GGA-PBEsol gives the band of the twist of CH2 bonded to C and N (2 modes per cell) at the reacting site after the step O-H* + SiMe3(NEt2) → O-SiMe2(NEt2)* + CH4 on hydroxylated (101) face of α-cristobalite SiO2 with 4.9 OH nm⁻² present as single silanols (cell area 1.6 nm²) (remark: not checked against measurements; the product may have lower forms; rough, from few k-points) an infrared intensity (per cell, summed over both in-plane directions) of 14 km/mol.